Computed values

cubic RhSbSe in No. 198
functional: HSE
smallest HSE06 direct gap between the first and second conduction bands near the band edge (up to 5 eV): 0.00 eV
HSE06 limited electron DOS mass: 3.117 mₑ